DFT results

compound; symmetry; system; method; remark; result
Sc4ZrN4; #87; -; r2SCAN; -; "G 125 GPa; Young's modulus E 303 GPa"
Hf5N4; #166; -; r2SCAN; -; atomic volume 12.8 Å3/atom
Ca2Ga3Ge; #25; -; r2SCAN; -; net magnetization 0.00 μB per atom
Ti5Sn3O; #193; -; linear response in r2SCAN; -; total EPC strength 0.39
Fe2Ti2O7; #12; -; Boltzmann equation in r2SCAN+U; -; average frequency-normalised phonon broadening at 300 K at the r2SCAN+U level 10.1 %
inverse spinel FeGa2O4; #74; -; r2SCAN; -; "density 5.92 g cm⁻³; ΔE vs. competing phases 57 meV per atom; E_coh per atom 4.94 eV atom⁻¹"
Ag4W5O17; #2; -; HSE06; -; calculated band-gap energy 3.63 eV
barium metavanadate; #21; -; HSE06; -; calculated band-gap energy 4.34 eV
1T-TiS2; P-3m1; -; r2SCAN, intrinsic part, bands filled at 300 K; -; "r2SCAN spin Hall conductivity with spin polarization parallel to the spin current 2 ħ/e S/cm; spin Hall conductivity (r2SCAN) 2 ħ/e S/cm"
BaPb(BO3)2; R-3; -; r2SCAN; -; incompressibility 96 GPa
niobium indium carbide MAX phase; -; -; phonons alone in PBEsol, at 300 K; -; electron mean free path at 300 K 7.6 nm
Ba2Ge3; #63; (010) surface; r2SCAN; -; surface energy σ 0.29 J/m2
Zn2PI; I-42d; -; r2SCAN; -; calculated band-gap energy 2.39 eV
chalcopyrite copper aluminum disulfide; -; -; r2SCAN with the gap of HSE06, with independent particles; -; maximum principal index of refraction at λ = 1310 nm 2.39
KCr(SO4)2; C2/m; -; r2SCAN+U; -; atomic volume 13.5 Å3/atom
Rh3Te8; R-3; -; r2SCAN; -; atomic volume 25.0 Å3/atom
LiFeP; P4/nmm; -; PBEsol; -; "G 54 GPa; Young's modulus E 133 GPa"
HfMoN2; #62; -; HSE06; -; "phonon mean free path at 50% cumulative lattice thermal conductivity at 300 K (BTE, HSE06) 51.8 nm; four-phonon scattering rate normalized to the total rate for heat-carrying phonons at 300 K (BTE at the HSE06 level) 2.5 %"
TaGe; Pnma; -; r2SCAN, for the best-conducting or the mean polarisation; above a zero of ε1 at 1.35 eV that is too damped to count; lowest plasmon energy for the electric field along the most conductive direction or averaged over directions 20.21 eV
Mn3Fe3Ga2; #47; -; r2SCAN+DMFT at 600 K with a fixed double counting, paramagnetic, with an assumed rate for phonons; -; "DMFT resistivity at 600 K 142 uOhm cm; thermopower at 600 K from DMFT -0.4 μV/K"
MgGaON; #29; -; HSE06; -; "calculated minimum direct band gap 3.44 eV; calculated electronic band gap Eg with SOC included 3.43 eV; density 4.39 g cm⁻³; ΔE vs. competing phases 121 meV per atom"
mercurous tungstate; #15; -; r2SCAN+U; -; incompressibility 65 GPa
Sc6ZnTe2; #189; -; LDA; -; enthalpy of formation -0.71 eV atom⁻¹
BaOsSi; #129; -; r2SCAN; -; "density 6.69 g cm⁻³; ΔE vs. competing phases 1 meV per atom; E_coh per atom 5.39 eV atom⁻¹; total density of states (TDOS) at EF 0.48 per eV per atom"
CdIn2GeN4; #121; start: r²SCAN; GW (G0W0@r2SCAN); -; calculated band-gap energy 1.04 eV
CaZnSi3O8; P-1; (111) surface; r2SCAN; -; surface energy σ 0.97 J/m2
magnesium tellurite; #148; -; r2SCAN; -; "density 4.53 g cm⁻³; ΔE vs. competing phases 51 meV per atom; E_coh per atom 4.36 eV atom⁻¹"
chromium selenide bromide; #59; -; Boltzmann equation in r2SCAN+rVV10; without scattering by spins; "κL,max/κL,min (r2SCAN+vdW, 300 K) 18.0; lattice contribution to the thermal conductivity along the least conducting axis at 300 K, calculated by solving the BTE with the r²SCAN functional 0.97 W m-1 K-1; κl,avg (300 K, phonon BTE, r2SCAN) 9.04 W m-1 K-1"
orthorhombic MnNiGe; #62; -; r2SCAN; the magnetic order is undecided; net magnetization 1.11 μB per atom
Ca2Pd4As3; I-4m2; -; PBEsol with the coupling to phonons; -; γ 13.87 mJ/(mol K²)
Ba4Bi2O; #107; -; r2SCAN; -; atomic volume 37.9 Å3/atom
Bi3Se2; #166; -; r2SCAN+rVV10; -; net magnetization 0.00 μB per atom